Compound  System  Functional  Remark  Reaction energy for filling the oxygen vacancy with ½F2 (charge state 0 → +1, Fermi level at the CBM, negative if favorable) [eV]  Reaction energy for filling the oxygen vacancy with ½F2 (charge state +2 → +1, Fermi level at the CBM, negative if favorable) [eV]
amorphous InGaZnO4 (quenching rate = 270 K/ps) with one O atom replaced by F  at an O position whose bonds measured 1.87 and 1.98 Å to Zn and 2.08 and 2.22 Å to In before the defect was created  HISS  a learned potential made the glass; not checked against measurements; one site in one model  -4.37  -5.85